scalar-relativistic r2SCAN gives the Li + Bi system (two neutral atoms in free space) (state: lowest found, ratio: interaction energy / unscreened nuclear repulsion energy) (remark: not checked against measurements) a V(r)/[Z₁Z₂e²/(4πε₀r)] at a separation of 0.4 Å of 0.0907, a V(r)/[Z₁Z₂e²/(4πε₀r)] at a separation of 0.45 Å of 0.0743, a V(r)/[Z₁Z₂e²/(4πε₀r)] at a separation of 0.5 Å of 0.0617 and a V(r)/[Z₁Z₂e²/(4πε₀r)] at a separation of 0.6 Å of 0.0440.

scalar-relativistic r2SCAN gives an isolated pair of neutral V and Sr atoms (lowest electronic state found, the interaction energy over the bare nuclei's repulsion) (remark: not checked against measurements) a V(r)/[Z₁Z₂e²/(4πε₀r)] at a separation of 0.25 Å of 0.182, a V(r)/[Z₁Z₂e²/(4πε₀r)] at a separation of 0.3 Å of 0.144, a V(r)/[Z₁Z₂e²/(4πε₀r)] at a separation of 0.35 Å of 0.115, a V(r)/[Z₁Z₂e²/(4πε₀r)] at a separation of 0.4 Å of 0.0902, a V(r)/[Z₁Z₂e²/(4πε₀r)] at a separation of 0.45 Å of 0.0721 and a V(r)/[Z₁Z₂e²/(4πε₀r)] at a separation of 0.5 Å of 0.0589.